Calculated properties

AlHfTaO6 (space group P4_2nm)
functional: r²SCAN
hole self-trapping energy: 0.36 eV
depth of the self-trapped hole's level: 1.67 eV